First-principles data

1. orthorhombic BW: DFT-PBE density of states within about 0.2 eV of the Fermi level 0.410 states/eV per atom, mean Fermi velocity 6.550 10⁵ m/s
2. Ge$_2$MoTi (P$\bar{6}$m2, hexagonal), +2.4% biaxial (0001) strain at constant perpendicular cell length: DFT-PBE density of states within about 0.2 eV of the Fermi level 0.673 states/eV per atom, mean Fermi velocity 3.348 10⁵ m/s, energy relative to the unstrained cell 15.50 meV/atom, mean in-plane stress, positive in tension 5.983 GPa